DFT results

hybrid DFT (HSE06) predicts that chalcopyrite ZnSiP2 (space group I-42d) has a Nv*K* for holes (HSE06) of 1.1, a smallest principal hole effective mass (HSE06) of 0.43 m_e, a HSE06-calculated hole mass mh along the highest-mass direction of 0.51 m_e, a min[E_VB1(k) − E_VB2(k)] for the top two valence bands near the VBM (HSE06) of 0.07 eV, an assured Nv*K* for holes (HSE06) of 1.1 and an assured hole DOS mass mdh calculated with the HSE06 hybrid functional of 0.51 m_e. DFT (r2SCAN) gives a (110) slab of yttrium silver fluoride (YAgF4) (space group Cm, monoclinic) an E_surf of 0.6 J m⁻². DFT (r2SCAN) gives a (001) slab of lithium chromium nitride (LiCr4N5) (space group I4/m, tetragonal) (slab: large) an adsorption energy E_ads of H at the r2SCAN level of -0.73 eV, an adsorption energy E_ads of Cl at the r2SCAN level of -0.63 eV and a r2SCAN-calculated ΔΔE_ads(H − Cl) of -0.11 eV. DFT (r2SCAN) predicts that a (114) slab of Mg8TiHg5Zn2 intermetallic (space group Pmm2, orthorhombic) (remark: on the second side of (114), next to Mg and Ti) has a DFT-r2SCAN energy of side-by-side H2 dissociation products of -0.58 eV. r2SCAN+rVV10 gives a (01-12) slab of yttrium gallium fluoride (YGaF6) (space group R-3, rhombohedral) an E_surf of 0.8 J m⁻². r2SCAN+U predicts that Ca8Ni15O20(PO6)(O2)7 (space group Pm) (remark: the magnetic order is undecided) has a max. atomic moment of 1.59 μ_B, a spontaneous magnetization of 0.00 T, a Fermi-level spin polarization magnitude of 5 % and an energy of the lowest non-ferromagnetic order relative to the ferromagnetic state of -3 meV per magnetic atom. DFT (r2SCAN) predicts that Rh2Ir2Cu intermetallic (space group R-3m, rhombohedral) has a G of 151 GPa and an E of 386 GPa. optB86b-vdW gives manganese tantalum fluoride (MnTa2F12) (space group R-3, rhombohedral) an energy barrier for interlayer sliding of 1.05 meV/Å² and an energy barrier for interlayer sliding at the more resistant gap if two exist of 1.05 meV/Å². hybrid DFT (HSE06) predicts that NaCaAlTeO6 (space group P21, monoclinic) has a calculated VBM–CBM gap of 4.3 eV. r2SCAN+rVV10 predicts that barium arsenide (Ba3As14) (space group R-3m, rhombohedral) has a formation energy per atom of -0.3 eV per atom. DFT (LDA) predicts that Pt5Au3Zn4 intermetallic (space group P2/m, monoclinic) has a formation energy per atom of -0.3 eV per atom. G0W0 with spin-orbit coupling gives K3SbO (space group P3m1, trigonal) a calculated VBM–CBM gap of 1.8 eV. HSE06 with spin-orbit coupling where it matters, averaged at 300 K, over all directions gives AgCuMgSiTe3Se (space group Pc, monoclinic) an average hole effective mass (HSE06) of 0.56 m_e. r2SCAN+rVV10 gives Tl4Al2SiTe2S5 (space group P-1, triclinic) an average volume per atom of 27 Å³/atom. r2SCAN+rVV10 gives K4CuAgBi2 intermetallic (space group C2/m, monoclinic) a density of 4.56 g/cm³ and a cohesive energy Ec of 2.35 eV per atom. DFT (r2SCAN) gives titanium tantalum carbide (Ti3TaC4) (space group Pm-3m, cubic) a mean surface energy of the equilibrium morphology of 1.75 J m⁻², a flatness of the Wulff polyhedron of 1, an equilibrium crystal shape (ECS) elongation of 1 and a formation energy E_f of 5 nm NPs of -0.795 eV per atom.